Computed values

According to SevenNet-0 (machine-learned potential), tetragonal Ag2IBr [P4/mmm] has an E_f of -0.13 eV atom⁻¹. According to PET-OMat-S (machine-learned potential), cubic Cd2Ge [Fm-3m] has an E_f of 0.11 eV atom⁻¹. According to SevenNet-l3i5 (machine-learned potential), tetragonal Pb2SnNbO6 [P4/mmm] has an E_f of -1.64 eV atom⁻¹. According to PET-MAD-S 1.6 (machine-learned potential), tetragonal ThCu2Ge2 [P4/nmm] has an E_f of -0.50 eV atom⁻¹.